First-principles data

When TlMoYB3 (No. 164) is calculated with r²SCAN, the density is 8.63 g/cm³, the energy above competing phases is 266 meV/atom, the cohesive energy is 5.38 eV/atom and the states at Fermi level is 0.50 per eV per atom.
We ran r²SCAN on AlZr6Nb6N15 (C2/m) and found that its volume is 12 Å³/atom.
We ran r2SCAN+rVV10 on the (102) surface of KLi3In4Te8 (P-4) and found that its surface energy is 0.4 J/m2.
We ran r²SCAN on Ir5Be3Si2 (P212121) and found that its shear modulus is 111 GPa and its Young's modulus is 290 GPa.